Computed values

Crystal, Space group, Functional, Result
SrNiPt2Ga4, "R-3m, no. 166", DFT (r2SCAN), n(Ni 3d) per atom summed over filled states 8.9; mean energy of the filled nickel 3d states measured from the Fermi level -1.95 eV; n(Pt 5d) per atom summed over filled states 9.0; mean energy of the filled platinum 5d states measured from the Fermi level -3.97 eV; n(Ga 4s) per atom summed over filled states 1.2; mean energy of the filled gallium 4s states measured from the Fermi level -6.87 eV
Ca4Te3I2, "C2/m, no. 12", r2SCAN+rVV10 shifted to the HSE06 gap, n(589 nm) at 50° from c 2.30; refractive index at 589 nm for light polarized at 21° to a 2.36; index of refraction along b at a wavelength of 589 nm 2.38